Calculated properties

- LaLuAl2O6 (No. 146): PBE+D3(BJ) (remark: doubtful) effective mass of electrons 5.98 m0
- ordered In0.4Ga0.6As (No. 160), (11-20) slab, 8.2 Å thick: PET-MAD-S 1.6 (machine-learned potential) surface formation energy 0.6 J/m2
- ordered Ga0.5Al0.5BN2 (No. 160), cadmium substitutional on gallium, 1 out of 4: mBJ (remark: doubtful) total spin magnetic moment of the cell 1 μB, maximum local spin moment 0.253 μB
- ordered W0.5Mo0.5O3 (No. 103), neutral vacant tungsten site, 32-atom supercell, elemental reference states: PBE+rVV10L (remark: doubtful: it includes the strain energy of another functional's geometry) E_f 17.8 eV
- ordered Hf0.5Zr0.5O2 (No. 4), nitrogen substitutional on oxygen (site 2 of 4), doped with 6.25% nitrogen: HSE06@PBE computed largest Eg near the Fermi energy 2.495 eV, computed gap between the highest occupied and lowest unoccupied levels 2.176 eV, total spin magnetic moment of the cell 1 μB, maximum local spin moment 0.255 μB
- Au2In2SnSb (No. 38): optB88-vdW N(E) within ~0.4 eV of EF 0.407 states/eV per atom
- CsRbAgInBr6 (No. 216): PBE volume per atom 35 Å3/atom
- titanium dioxide (No. 152), fluorine substitutional on oxygen, 1 out of 18: r2SCAN total spin magnetic moment of the cell 1 μB, maximum local spin moment 0.211 μB
- Ge2Si3C3Sn2 (No. 156): LDA N(E) within ~0.4 eV of EF 0.082 states/eV per atom
- In2Ga2Te3Se (Fmm2): PBEsol volume per atom 28 Å3/atom
- NiSnBr6 (R3), sheet, 1 layer: HSEsol electron affinity (EA) 5.0 eV
- RhCo2 (No. 164), (10-10) slab, 11.3 Å thick: LDA (remark: doubtful: it includes the strain energy of another functional's geometry) surface formation energy 2.8 J/m2
- Ti (Fm-3m), (001) surface, 8.2 Å film: PBE workfunction 4.0 eV; vs expt.: Ti (P63/mmc): work function = 4.1 eV (approximate value, photoelectric threshold)
- CaMg, thin film exposing the (11-20) face, approx. thickness: 7 Å, orientation: {110} (parent cubic basis), substitution: Li for outermost Ca: PBE workfunction 3.3 eV
- gallium antimonide, tin substitutional on gallium, 1 out of 16: MACE-MPA-0 (machine-learned potential) substitution energy E_sub 0.5 eV
- ordered In0.5Al0.5P0.5Sb0.5 (No. 160), (11-20) slab, 6.3 Å thick: PBE VBM depth below vacuum 4.9 eV